Q: What does rev-vdW-DF2 give for cyclo[CH(SiH3)CHCHCHCH] adsorbed on Sc/Si-terminated ScSi(010) (axes c < a < b) (remark: this method missed its lab check; the program warned about an electronic state)?
A: The binding energy to the surface (negative if bound) is -2.17 eV and the formation energy relative to SiH4(g), CH4(g) and H2(g) is 3.82 eV.

Q: What does RPBE give for an ordered alloy with Sc substituting for 1 of 8 Al atoms in AlN (aluminum nitride) (space group P6_3mc) (B4 parent lattice, cell formula Al7ScN8, cell symmetry P3m1, total charge 0, shear plane (10-10), shear direction [-12-10], all other stresses zero)?
A: The τ_true(γ = 1.4%) is 1.40 GPa, the τ_true(γ = 3.5%) is 3.44 GPa, the τ_true(γ = 7%) is 6.60 GPa, the τ_true(γ = 10.5%) is 9.27 GPa, the τ_true(γ = 14%) is 11.3 GPa and the τ_true(γ = 17.5%) is 12.6 GPa.

Q: What does transition-state theory with Eckart tunneling on ωB97M-V//ωB97X-D3(BJ) give for the gas-phase protolysis Rh(CH2CHCH2)3 + CH3OH → Rh(CH2CHCH2)2(CH3O) + CH3CHCH2 (remark: this method missed its lab check on rates)?
A: The log₁₀ reaction probability per collision (100 °C, high-pressure limit) is -13.7, the log₁₀ reaction probability per collision (200 °C, high-pressure limit) is -12.0, the log₁₀ reaction probability per collision (300 °C, high-pressure limit) is -10.9 and the log₁₀ reaction probability per collision (400 °C, high-pressure limit) is -10.1.

Q: What does DFT (LDA) give for Pca2₁ HfO2 with 6.25% Ta on cation sites and 3.12% N on anion sites (cell relaxed to zero stress, single Hf30Ta2O62N2 SQS, all units switched together through Pbcm, oxygen penetrating the cation planes) (remark: the same calculation in r2SCAN+rVV10 missed its lab check; real films switch at far lower fields)?
A: The intrinsic Ec from the steepest slope of the path (forward) is 19.3 MV/cm and the intrinsic coercive field from the maximum slope of the switching path, backward is 19.4 MV/cm.